First-principles data

DFT (r2SCAN) gives Sr3Rh2P [R-3c] an interband imaginary permittivity ε″ at 0.5 eV of 19, an interband imaginary permittivity ε″ at 0.75 eV of 6.0, an interband imaginary permittivity ε″ at 1 eV of 4.0, an interband imaginary permittivity ε″ at 1.25 eV of 3.8, an interband imaginary permittivity ε″ at 1.5 eV of 3.5 and an interband imaginary permittivity ε″ at 2 eV of 6.2.
DFT (r2SCAN) gives Sc2Pt2Zn [P4/mbm] an interband imaginary permittivity ε″ at 3 eV of 12 and an interband imaginary permittivity ε″ at 5 eV of 8.0.
r2SCAN+rVV10 predicts that monoclinic Hf₄SnTe₅ [No. 12] has an interband imaginary permittivity ε″ at 0.5 eV of 12, an interband imaginary permittivity ε″ at 0.75 eV of 9.4, an interband imaginary permittivity ε″ at 1 eV of 11, an interband imaginary permittivity ε″ at 1.25 eV of 16, an interband imaginary permittivity ε″ at 1.5 eV of 14 and an interband imaginary permittivity ε″ at 2 eV of 12.
DFT (r2SCAN) predicts that cubic SrLa₃Ru [No. 221] has an interband imaginary permittivity ε″ at 3 eV of 14 and an interband imaginary permittivity ε″ at 5 eV of 3.4.
DFT (r2SCAN) predicts that orthorhombic Ti₄Ru₃Ir [No. 47] has an interband imaginary permittivity ε″ at 3 eV of 28 and an interband imaginary permittivity ε″ at 5 eV of 15.
DFT (r2SCAN) predicts that tetragonal YZr₂Ga₄ [No. 139] has an interband imaginary permittivity ε″ at 3 eV of 13 and an interband imaginary permittivity ε″ at 5 eV of 10.
DFT (r2SCAN) gives NbNi6Ga [P4/mmm] an interband imaginary permittivity ε″ at 3 eV of 17 and an interband imaginary permittivity ε″ at 5 eV of 7.5.
r2SCAN+rVV10 predicts that monoclinic BaLa₅Se₆ [No. 12] has an interband imaginary permittivity ε″ at 3 eV of 0.99 and an interband imaginary permittivity ε″ at 5 eV of 8.1.
DFT (r2SCAN) gives tetragonal Y₂Ge₂Bi [No. 127] an interband imaginary permittivity ε″ at 3 eV of 16 and an interband imaginary permittivity ε″ at 5 eV of 9.3.
DFT (r2SCAN) predicts that rhombohedral Ti₄NbNi₅Sn₅ [No. 160] has an interband imaginary permittivity ε″ at 0.5 eV of 3.4, an interband imaginary permittivity ε″ at 0.75 eV of 2.1, an interband imaginary permittivity ε″ at 1 eV of 0.99, an interband imaginary permittivity ε″ at 1.25 eV of 3.7, an interband imaginary permittivity ε″ at 1.5 eV of 16 and an interband imaginary permittivity ε″ at 2 eV of 29.
DFT (r2SCAN) gives orthorhombic Ag₃S₂ [No. 43] an interband imaginary permittivity ε″ at 3 eV of 3.3 and an interband imaginary permittivity ε″ at 5 eV of 6.6.
DFT (r2SCAN) gives orthorhombic WPd₂Pt₃ [No. 65] an interband imaginary permittivity ε″ at 0.5 eV of 77, an interband imaginary permittivity ε″ at 0.75 eV of 67, an interband imaginary permittivity ε″ at 1 eV of 53, an interband imaginary permittivity ε″ at 1.25 eV of 44, an interband imaginary permittivity ε″ at 1.5 eV of 43 and an interband imaginary permittivity ε″ at 2 eV of 45.
DFT (r2SCAN) gives cubic HfPdPtGa [No. 216] an interband imaginary permittivity ε″ at 0.5 eV of 49, an interband imaginary permittivity ε″ at 0.75 eV of 32, an interband imaginary permittivity ε″ at 1 eV of 44, an interband imaginary permittivity ε″ at 1.25 eV of 32, an interband imaginary permittivity ε″ at 1.5 eV of 17 and an interband imaginary permittivity ε″ at 2 eV of 7.8.
DFT (r2SCAN) predicts that tetragonal CsIr₂As₂ [No. 139] has an interband imaginary permittivity ε″ at 3 eV of 11 and an interband imaginary permittivity ε″ at 5 eV of 4.7.
DFT (r2SCAN) gives hexagonal V₄ZnGeC₂ [No. 187] an interband imaginary permittivity ε″ at 3 eV of 15 and an interband imaginary permittivity ε″ at 5 eV of 13.
DFT (r2SCAN) predicts that BaSn4Bi [Immm] has an interband imaginary permittivity ε″ at 0.5 eV of 73, an interband imaginary permittivity ε″ at 0.75 eV of 56, an interband imaginary permittivity ε″ at 1 eV of 42, an interband imaginary permittivity ε″ at 1.25 eV of 32, an interband imaginary permittivity ε″ at 1.5 eV of 24 and an interband imaginary permittivity ε″ at 2 eV of 18.